{"formula": "BaSe2O5", "sg": "C2/c", "case": "neutral O vacancy (site 3 of 3), 32-atom cell, from the pure elements", "xc": "rVV10", "formation energy [eV]": 2.47}
{"formula": "YIrZn4", "sg": "#216", "case": "neutral zinc-on-iridium antisite defect, 24-atom cell, from the pure elements", "xc": "vdW-DF-cx", "remark": "doubtful: it includes the strain energy of another functional's geometry", "formation energy [eV]": 2.61}
{"formula": "SrPd12", "sg": "Immm", "case": "neutral N interstitial, 26-atom cell, Pd-rich", "xc": "optB88-vdW", "remark": "doubtful: it includes the strain energy of another functional's geometry", "formation energy [eV]": 0.89}
{"formula": "RuPt4Pd3", "sg": "I4/mmm", "case": "neutral C interstitial, 32-atom cell, from the pure elements", "xc": "PBEsol", "formation energy [eV]": 1.14}
{"formula": "RuCu3Al8", "sg": "#221", "case": "neutral aluminum vacancy, 24-atom cell, from the pure elements", "xc": "PET-MAD-S 1.6 (machine-learned potential)", "formation energy [eV]": 2.31}
{"formula": "Ti2NbTa2C5", "sg": "#166", "case": "neutral titanium vacancy, 40-atom cell, from the pure elements", "xc": "mBEEF", "remark": "doubtful: it includes the strain energy of another functional's geometry", "formation energy [eV]": 7.26}
{"formula": "Hf4RhCu", "sg": "#123", "case": "neutral rhodium-on-hafnium antisite defect (next to 9 Hf and 4 Rh), 24-atom cell, from the pure elements", "xc": "PBEsol", "formation energy [eV]": 0.39}
{"formula": "In4Ga4SeTe7", "sg": "#6", "case": "neutral selenium-on-gallium antisite defect (site 3 of 4), 32-atom cell, from the pure elements", "xc": "rVV10", "formation energy [eV]": 1.48}
{"formula": "Mo9Pt2Ag", "sg": "#10", "case": "neutral silver-on-platinum antisite defect, 24-atom cell, from the pure elements", "xc": "MS-B86bl", "remark": "doubtful: it includes the strain energy of another functional's geometry", "formation energy [eV]": 2.07}
{"formula": "YSc3In2N6", "sg": "#10", "case": "neutral nitrogen vacancy (next to 4 In and 2 Sc), 24-atom cell, from the pure elements", "xc": "AM05", "remark": "doubtful: it includes the strain energy of another functional's geometry", "formation energy [eV]": 1.87}
{"formula": "Sb2Se", "sg": "#164", "case": "neutral selenium vacancy (6-fold site), 36-atom cell, Se-rich", "xc": "rVV10", "formation energy [eV]": 1.92}
{"formula": "Rh2PdSb", "sg": "I4/mmm", "case": "neutral Pd vacancy, 32-atom cell, from the pure elements", "xc": "PBEsol", "formation energy [eV]": 0.45}
{"formula": "LaScNi4", "sg": "#216", "case": "neutral nickel vacancy, 24-atom cell, from the pure elements", "xc": "LDA", "remark": "doubtful: it includes the strain energy of another functional's geometry", "formation energy [eV]": 1.73}
{"formula": "YNi2Al2", "sg": "#139", "case": "neutral aluminum interstitial, 30-atom cell, from the pure elements", "xc": "PET-OMat-S (machine-learned potential)", "formation energy [eV]": 1.97}
{"formula": "InGa5Se5S", "sg": "Cm", "case": "neutral Se interstitial, 36-atom cell, from the pure elements", "xc": "r2SCAN+D3(BJ)", "formation energy [eV]": 2.24}
{"formula": "LaSc2BiO6", "sg": "Pmm2", "case": "neutral Sc vacancy, 30-atom cell, from the pure elements", "xc": "SevenNet-l3i5 (machine-learned potential)", "formation energy [eV]": 11.48}
{"formula": "Sr2Cu4Ga3Sn", "sg": "P-4m2", "case": "neutral Cu vacancy (site 3 of 3), 30-atom cell, from the pure elements", "xc": "PET-OMAD-S (machine-learned potential)", "formation energy [eV]": 0.46}
{"formula": "La2ZnGe", "sg": "Fm-3m", "case": "neutral H interstitial, 32-atom cell, from the pure elements", "xc": "vdW-DF2", "remark": "doubtful: it includes the strain energy of another functional's geometry", "formation energy [eV]": 0.18}
{"formula": "Ta5WAl2C4", "sg": "#164", "case": "neutral carbon-on-aluminum antisite defect, 48-atom cell, from the pure elements", "xc": "r²SCAN", "formation energy [eV]": 3.92}
{"formula": "PtZn2Al", "sg": "P63/mmc", "case": "neutral Pt-on-Zn antisite, 32-atom cell, from the pure elements", "xc": "r2SCAN+SOC", "remark": "doubtful: it includes the strain energy of another functional's geometry", "formation energy [eV]": -0.37}
{"formula": "CdTiTeO6", "sg": "P312", "case": "neutral Cu interstitial, 27-atom cell, from the pure elements", "xc": "LDA", "remark": "doubtful: it includes the strain energy of another functional's geometry", "formation energy [eV]": 0.91}
{"formula": "In3GaN4", "sg": "#115", "case": "neutral nitrogen interstitial, 32-atom cell, from the pure elements", "xc": "r2SCAN+rVV10", "remark": "doubtful: it includes the strain energy of another functional's geometry", "formation energy [eV]": 3.49}
{"formula": "BaO6Br2", "sg": "#15", "case": "neutral barium vacancy, 36-atom cell, from the pure elements", "xc": "PBEsol", "formation energy [eV]": 11.57}
{"formula": "Ca2CuN2", "sg": "I4/mmm", "case": "neutral Cu-on-Ca antisite, 25-atom cell, from the pure elements", "xc": "r²SCAN", "formation energy [eV]": 4.09}
{"formula": "FePtPdCu", "sg": "#119", "case": "neutral palladium vacancy, 32-atom cell, from the pure elements", "xc": "MACE-MPA-0 (machine-learned potential)", "formation energy [eV]": 1.65}
{"formula": "Cu2Te", "sg": "Cmcm", "case": "neutral Cu vacancy (10-fold site), 36-atom cell, Te-rich", "xc": "r2SCAN+D3(BJ)", "formation energy [eV]": 0.44}
{"formula": "Cd5Zn3SSe7", "sg": "#160", "case": "neutral zinc vacancy (site 3 of 3), 48-atom cell, from the pure elements", "xc": "SevenNet-0 (machine-learned potential)", "formation energy [eV]": 2.76}
{"formula": "HfZrCN", "sg": "P3m1", "case": "neutral N vacancy (next to 6 Zr), 32-atom cell, from the pure elements", "xc": "r²SCAN", "formation energy [eV]": 3.03}
{"formula": "Hf2NbVN4", "sg": "#8", "case": "neutral vanadium vacancy, 32-atom cell, from the pure elements", "xc": "PBEsol", "formation energy [eV]": 1.16}
{"formula": "In4AlN5", "sg": "#8", "case": "neutral nitrogen vacancy (site 1 of 5), 30-atom cell, from the pure elements", "xc": "r2SCAN+D3(BJ)-ATM", "formation energy [eV]": 2.52}
{"formula": "MoCrPt14", "sg": "#123", "case": "neutral platinum vacancy (site 2 of 5), 32-atom cell, from the pure elements", "xc": "r2SCAN+rVV10", "formation energy [eV]": 1.09}
{"formula": "Ag3Al4", "sg": "#146", "case": "neutral aluminum-on-silver antisite defect, 28-atom cell, Al-rich", "xc": "r2SCAN+SOC", "remark": "doubtful: it includes the strain energy of another functional's geometry", "formation energy [eV]": 0.11}